Calculated properties

1. CuHgScTe3 (Cm): PBEsol θ<sub>D</sub> from elastic constants 119.8 K
2. AuCdSb (P6<sub>3</sub>mc, hexagonal): HSE06 calculated electronic band gap 0.00 eV
3. Pd<sub>2</sub>Co (Cmcm, orthorhombic), udud magnetic order: HSE06 calculated electronic band gap 0.00 eV
4. ordered Ta<sub>0.5</sub>Nb<sub>0.5</sub>Sn<sub>2</sub> (I422, tetragonal), biaxially strained by +4.5% in the (110) plane: HSE12s electronic density of states near the Fermi level (within about 0.2 eV) 0.480 states/eV per atom, energy relative to the unstrained structure 57.22 meV/atom, mean in-plane stress (negative in compression) 8.353 GPa